First-principles data

Within r²SCAN, cesium gold telluride (CsAu3Te3) in Pm-3n is found to have a width of the photon-energy interval showing hyperbolic behaviour of 0.00 eV, a chroma of 27.7, a L* of 52, a color coordinate a* of 28, a CIELAB yellow-blue coordinate b* of 2 and a lowest of the three principal plasma energies of 2.70 eV.
Sc5Sb4S in I4/mmm was studied in r2SCAN+rVV10, where its width of the photon-energy interval showing hyperbolic behaviour equals 0.00 eV, its chroma equals 1, its L* equals 71.1, its color coordinate a* equals 0.00, its CIELAB yellow-blue coordinate b* equals 1 and its lowest of the three principal plasma energies equals 2.02 eV.
Within r2SCAN+rVV10, SrCuBi intermetallic in P6_3/mmc is found to have a width of the photon-energy interval showing hyperbolic behaviour of 0.00 eV, a chroma of 7, a L* of 80, a color coordinate a* of -4, a CIELAB yellow-blue coordinate b* of 6 and a planar-surface αs of 54 %.
Within r²SCAN, B2 ZrCo in Pm-3m is found to have a width of the photon-energy interval showing hyperbolic behaviour of 0.00 eV, a chroma of 5, a L* of 73.2, a color coordinate a* of 1, a CIELAB yellow-blue coordinate b* of -5 and a lowest of the three principal plasma energies of 5.13 eV.
La4GeP2 in I-42d was studied in r²SCAN, where its width of the photon-energy interval showing hyperbolic behaviour equals 0.00 eV, its chroma equals 10, its L* equals 64, its color coordinate a* equals 5, its CIELAB yellow-blue coordinate b* equals -8 and its lowest of the three principal plasma energies equals 1.88 eV.
Na8Ag3 intermetallic in R-3m was studied in r2SCAN+rVV10, where its width of the photon-energy interval showing hyperbolic behaviour equals 0.00 eV, its chroma equals 2, its L* equals 94, its color coordinate a* equals -1, its CIELAB yellow-blue coordinate b* equals 2 and its lowest of the three principal plasma energies equals 4.65 eV.
Within r²SCAN, titanium phosphide (Ti3P) in P4_2/n is found to have a width of the photon-energy interval showing hyperbolic behaviour of 0.00 eV, a chroma of 4, a L* of 78, a color coordinate a* of -1, a CIELAB yellow-blue coordinate b* of 3.7 and a lowest of the three principal plasma energies of 1.35 eV.
RhZn7 intermetallic in Fm-3m was studied in r²SCAN, where its width of the photon-energy interval showing hyperbolic behaviour equals 0.00 eV, its chroma equals 3, its L* equals 82, its color coordinate a* equals -1, its CIELAB yellow-blue coordinate b* equals 3 and its lowest of the three principal plasma energies equals 6.62 eV.
antiperovskite La3SnN was studied in r²SCAN, where its width of the photon-energy interval showing hyperbolic behaviour equals 0.00 eV, its chroma equals 3, its L* equals 71.9, its color coordinate a* equals -3, its CIELAB yellow-blue coordinate b* equals 1 and its lowest of the three principal plasma energies equals 4.13 eV.
Within r²SCAN, gallium titanium nitride (GaTi3N2) in P6_3/mmc is found to have a width of the photon-energy interval showing hyperbolic behaviour of 0.00 eV, a chroma of 4, a L* of 81, a color coordinate a* of 3, a CIELAB yellow-blue coordinate b* of 2 and a lowest of the three principal plasma energies of 2.55 eV.
manganese iron silicide (Mn3Fe2Si3) in P6_3/mcm was studied in r²SCAN, where its width of the photon-energy interval showing hyperbolic behaviour equals 0.00 eV, its chroma equals 2, its L* equals 77, its color coordinate a* equals 1, its CIELAB yellow-blue coordinate b* equals 1.9 and its lowest of the three principal plasma energies equals 2.67 eV.
Within r2SCAN+rVV10, Sc3GeS2 in Immm is found to have a width of the photon-energy interval showing hyperbolic behaviour of 0.00 eV, a chroma of 3, a L* of 69, a color coordinate a* of -2, a CIELAB yellow-blue coordinate b* of 2 and a lowest of the three principal plasma energies of 4.00 eV.